HSE06 run on Cd5ZnSe2Te4 (space group P3m1), neutral Cd-on-Zn antisite, 48-atom cell finished: average outward displacement of the defect's nearest neighbors = 0.122 Å, largest atomic shift in the host crystal = 0.158 Å
r2SCAN run on intermetallic Y₃PdIn₂Al₃ (space group P31m), neutral palladium on the yttrium site, 27-site supercell finished: average outward displacement of the defect's nearest neighbors = -0.024 Å, largest atomic shift in the host crystal = 0.214 Å